Computed values

At the ωB97X-D3(BJ) level, the gas-phase abstraction Ti(N(CH3)2)3Cp + H → Ti(CH3NCH2)(N(CH3)2)2Cp + H2 shows a first product's Hirshfeld charge on titanium of 0.32 e, an interatomic distance for the second product's new H-H bond of 0.76 Å and a MBO(H–H) for the new bond in product 2 of 1.00.